Computed values

CuSr, film with its surfaces parallel to the (11-20) planes, approximately 8 Å thick, with Li on the outermost Cu sites; optB88-vdW; workfunction: 3.0 eV
Cu3Ir(100) surface (space group P4/nmm), thickness t = 8.0 Å; DFT-r2SCAN; workfunction: 4.7 eV